Computed values

According to hybrid DFT (HSE06), Ta2WB2 (P4/mbm) (remark: doubtful: it includes the strain energy of another functional's geometry) has a formation enthalpy of -0.79 eV atom⁻¹.